Calculated properties

- Bi₂Sb₄STe₈ (Cm, monoclinic), 2D sheet, 2 layers: HSE06+D3 energy of cleavage 0.25 J/m^2